{"compound": "HfO2", "space_group": "Pca21", "system": "Al on Hf's site next to F on O's site, charge -1, spin 1/2, on the O site with 3 Hf at a mean 2.10 Å, about C1 symmetry, nucleus: Hf with 7 O at 2.05 to 2.23 Å, 3.42 Å from the atom with the most spin", "method": "r2SCAN on HSE06 geometries", "remark": "this charge is never the stable one; the electron may be partly the host's own", "net spin on the atom (in its Voronoi cell) [electrons]": 0.022}
{"compound": "baddeleyite (zirconium oxide)", "system": "point defect Bi_Zr, charge 0, spin 1/2, about C1 symmetry, nucleus: Bi with 7 O at 2.13 to 2.43 Å, part of the defect and with the most spin", "method": "DD-PBE0 on HSE06 geometries", "remark": "this charge is never the stable one", "net spin on the atom (in its Voronoi cell) [electrons]": 0.229}
{"compound": "germanium (Ge)", "system": "point defect Pt_Ge, at the measured lattice, charge +1, spin 1/2, about C3v symmetry, nucleus: Ge with 4 Ge at 2.45 to 2.46 Å, 6.21 Å from the atom with the most spin, mean of 3 alike", "method": "HSE", "remark": "sensitive to the k-mesh", "net spin on the atom (in its Voronoi cell) [electrons]": 0.018, "net s spin on the atom (in its PAW sphere) [electrons]": 0.003, "net p spin on the atom (in its PAW sphere) [electrons]": 0.008}
{"compound": "4H-silicon carbide", "space_group": "#186", "system": "nearest-neighbor Cl_C–C_Si pair, 4H polytype, charge +2, spin 1/2, on the hexagonal site of Si and the quasi-cubic site of C, about Cs symmetry, nucleus: Si with 4 C at 1.88 to 1.94 Å, 3.06 Å from the atom with the most spin, mean of 2 alike", "method": "DD-PBE0 on HSE06 geometries", "net spin on the atom (in its Voronoi cell) [electrons]": 0.019}